First-principles data

Q: What does PET-MAD-S 1.6 (machine-learned potential) give for Ti15Al6Bi2As (Fmmm)?
A: The G_Hill is 49.32 GPa, the isotropic Young's modulus in the Voigt–Reuss–Hill (VRH) scheme is 128.1 GPa, the Poisson's ratio (Voigt–Reuss–Hill average) is 0.298, the longitudinal wave speed cL in a polycrystal is 5.539 km s⁻¹, the polycrystalline transverse sound velocity is 2.970 km s⁻¹ and the Debye temperature (elastic) is 384.1 K.

Q: What does r²SCAN give for In4GeBi2Te (I-42m)?
A: The G_Hill is 18.36 GPa, the isotropic Young's modulus in the Voigt–Reuss–Hill (VRH) scheme is 47.61 GPa, the elastic stiffness c11 is 54.81 GPa, the elastic stiffness c12 is 31.08 GPa, the elastic stiffness c13 is 30.65 GPa and the elastic stiffness c33 is 56.63 GPa.

Q: What does MACE-MPA-0 (machine-learned potential) give for Pd2PTe3 (P-3m1) (using the Pd2AsTe3 cell parameters)?
A: The G_Hill is 14.11 GPa, the isotropic Young's modulus in the Voigt–Reuss–Hill (VRH) scheme is 37.38 GPa, the elastic stiffness c11 is 82.34 GPa, the elastic stiffness c12 is 51.08 GPa, the elastic stiffness c13 is 21.27 GPa and the elastic stiffness c33 is 30.09 GPa.

Task: estimate the PET-OMat-S (machine-learned potential) result for SrMg5Se6 (C2/m).
Answer: G_Hill 35.03 GPa, isotropic Young's modulus in the Voigt–Reuss–Hill (VRH) scheme 86.36 GPa, Poisson's ratio (Voigt–Reuss–Hill average) 0.233, longitudinal wave speed cL in a polycrystal 4.908 km s⁻¹, polycrystalline transverse sound velocity 2.896 km s⁻¹ and Debye temperature (elastic) 337.8 K

Task: estimate the PET-MAD-S 1.6 (machine-learned potential) result for KAg2BiCl6 (R-3).
Answer: G_Hill 5.74 GPa, isotropic Young's modulus in the Voigt–Reuss–Hill (VRH) scheme 15.20 GPa, Poisson's ratio (Voigt–Reuss–Hill average) 0.325, longitudinal wave speed cL in a polycrystal 2.468 km s⁻¹, polycrystalline transverse sound velocity 1.257 km s⁻¹ and Debye temperature (elastic) 133.6 K

Task: estimate the rev-vdW-DF2 result for Au2N2C2SO (Pm).
Answer: G_Hill 4.74 GPa, isotropic Young's modulus in the Voigt–Reuss–Hill (VRH) scheme 12.77 GPa and Poisson's ratio (Voigt–Reuss–Hill average) 0.346

Q: What does PET-OMat-S (machine-learned potential) give for Ta3Mn2Ag (P4/mmm)?
A: The G_Hill is 68.46 GPa, the isotropic Young's modulus in the Voigt–Reuss–Hill (VRH) scheme is 182.7 GPa, the elastic stiffness c11 is 333.0 GPa, the elastic stiffness c12 is 112.6 GPa, the elastic stiffness c13 is 140.6 GPa and the elastic stiffness c33 is 220.2 GPa.

Q: What does SevenNet-0 (machine-learned potential) give for Fe2InN (P63/mmc)?
A: The G_Hill is 12.79 GPa, the isotropic Young's modulus in the Voigt–Reuss–Hill (VRH) scheme is 35.79 GPa, the elastic stiffness c11 is 100.8 GPa, the elastic stiffness c12 is 80.54 GPa, the elastic stiffness c13 is 31.81 GPa and the elastic stiffness c33 is 73.89 GPa.

Task: estimate the MACE-MPA-0 (machine-learned potential) result for RhCoHgAl (F-43m) (using the RhCoZnAl cell parameters).
Answer: G_Hill 56.90 GPa, isotropic Young's modulus in the Voigt–Reuss–Hill (VRH) scheme 162.1 GPa, elastic stiffness c11 381.4 GPa, elastic stiffness c12 343.7 GPa, elastic stiffness c44 114.2 GPa and Poisson's ratio (Voigt–Reuss–Hill average) 0.424

Q: What does SevenNet-0 (machine-learned potential) give for TiNbAlC (P-6m2)?
A: The G_Hill is 56.25 GPa, the isotropic Young's modulus in the Voigt–Reuss–Hill (VRH) scheme is 149.5 GPa, the highest zone-center phonon frequency of the computed cell is 615.5 cm-1, the configurational energy relative to the ordered P-3m1 structure containing 0% unlike pairs is -0.063 meV per atom, the Poisson's ratio (Voigt–Reuss–Hill average) is 0.329 and the longitudinal wave speed cL in a polycrystal is 6.523 km s⁻¹.

Q: What does MACE-MPA-0 (machine-learned potential) give for Cu2FeSiSe4 (Pmn21) (remark: not the ground state)?
A: The G_Hill is 21.14 GPa, the isotropic Young's modulus in the Voigt–Reuss–Hill (VRH) scheme is 56.77 GPa, the Poisson's ratio (Voigt–Reuss–Hill average) is 0.343, the longitudinal wave speed cL in a polycrystal is 4.173 km s⁻¹, the polycrystalline transverse sound velocity is 2.042 km s⁻¹ and the Debye temperature (elastic) is 245.3 K.

Q: What does PET-MAD-S 1.6 (machine-learned potential) give for K5AgO2Se (P4/mmm)?
A: The G_Hill is 7.65 GPa, the isotropic Young's modulus in the Voigt–Reuss–Hill (VRH) scheme is 20.94 GPa, the elastic stiffness c11 is 47.02 GPa, the elastic stiffness c12 is 10.92 GPa, the elastic stiffness c13 is 16.79 GPa and the elastic stiffness c33 is 60.73 GPa.

Task: estimate the SevenNet-0 (machine-learned potential) result for TiTa2Nb6 (P-31m).
Answer: G_Hill 7.78 GPa, isotropic Young's modulus in the Voigt–Reuss–Hill (VRH) scheme 22.95 GPa, elastic stiffness c11 172.9 GPa, elastic stiffness c12 154.2 GPa, elastic stiffness c13 170.0 GPa and elastic stiffness c33 179.8 GPa

Task: estimate the PET-OMat-S (machine-learned potential) result for Mn2MoN (R-3m) (remark: not the ground state).
Answer: G_Hill 36.08 GPa, isotropic Young's modulus in the Voigt–Reuss–Hill (VRH) scheme 100.7 GPa, energy relative to the P-6m2 phase 64.93 meV per atom, Poisson's ratio (Voigt–Reuss–Hill average) 0.396, longitudinal wave speed cL in a polycrystal 5.082 km s⁻¹ and polycrystalline transverse sound velocity 2.111 km s⁻¹

Task: estimate the SevenNet-0+D3(BJ) (machine-learned potential) result for NaLaZr2O6 (R3).
Answer: G_Hill 60.29 GPa, isotropic Young's modulus in the Voigt–Reuss–Hill (VRH) scheme 156.8 GPa, elastic stiffness c11 242.7 GPa, elastic stiffness c12 110.8 GPa, elastic stiffness c13 84.62 GPa and elastic stiffness c33 165.6 GPa

Task: estimate the PET-OMAD-S (machine-learned potential) result for Rh3Pt5 (I-4m2).
Answer: G_Hill 105.6 GPa, isotropic Young's modulus in the Voigt–Reuss–Hill (VRH) scheme 280.1 GPa, elastic stiffness c11 379.3 GPa, elastic stiffness c12 214.3 GPa, elastic stiffness c13 211.6 GPa and elastic stiffness c33 377.7 GPa